Computed values

Formula, Space group, System, Method, Remark, net spin magnetization integrated over the cell [μB], Highest spin magnetic moment among all atomic sites [μB]
Mg2FeTaO6, #146, "Mn_Fe, 1 in 4", DFT (r2SCAN), not the ground state, 19, 3.994
inverse perovskite Ti3InN, -, "Fe_In, 1 in 8", r²SCAN+rVV10, "doubtful: the moment doesn't fit the electron count, so bands are partly filled on this k-mesh", 5.145, 2.743
CsCrP2S7, #5, "As_S (site 1 of 4), 1 in 28", DFT (PBEsol), -, 11, 2.650
TiPtSi, Pnma, "Mn substituting for Pt, 1 in 8", DFT (LDA), "doubtful: the moment doesn't fit the electron count, so bands are partly filled on this k-mesh", 2.166, 1.762